{"formula": "SbGa3N3As", "sg": "No. 156", "xc": "DFT (r2SCAN)", "density [g/cm³]": 5.698, "mean distance to the nearest neighbour [Å]": 2.015, "lattice constant a [Å]": 3.305, "lattice constant c [Å]": 13.80, "mean distance from the Sb site to its 4 nearest neighbours [Å]": 2.518}
{"formula": "ordered Na0.5Li0.5BeP", "sg": "No. 164", "xc": "DFT-PBEsol", "elastic constant C13 [GPa]": 15.57, "elastic constant C33 [GPa]": 52.81, "elastic constant C44 [GPa]": 24.78, "Poisson's ratio (Hill average)": 0.191, "longitudinal speed of sound in a polycrystal [km/s]": 7.471, "transverse speed of sound in a polycrystal [km/s]": 4.618}
{"formula": "NbRuRhAl", "sg": "No. 119", "xc": "DFT (r2SCAN)", "lowest optical phonon at the zone centre (negative if imaginary) [cm⁻¹]": 155.0}
{"formula": "silicon diselenide", "sg": "No. 122", "xc": "PET-OMAD-S (machine-learned potential)", "lowest optical phonon at the zone centre (negative if imaginary) [cm⁻¹]": 64.25}
{"formula": "CaRu2Al3", "sg": "No. 123", "xc": "rev-vdW-DF2", "formation energy [eV per atom]": -0.46}
{"formula": "VGeBi", "sg": "No. 107", "xc": "N12", "elastic Debye temperature [K]": 281.2}
{"formula": "Ag2AsPN4", "sg": "No. 82", "xc": "DFT-PBEsol", "mean electronic relative permittivity": 6.941, "long-wavelength refractive index (mean over directions)": 2.635}
{"formula": "ordered Cd3BeSe2.5Te1.5", "sg": "No. 156", "xc": "DFT-PBEsol", "formation energy [eV per atom]": -0.44}